Computed values

## Y3SnTe2 (space group #71)
HSE results
E_f: -1.41 eV/atom

## ordered InP0.8Sb0.2 (space group #44)
GGA-PBEsol results
E_f: -0.15 eV/atom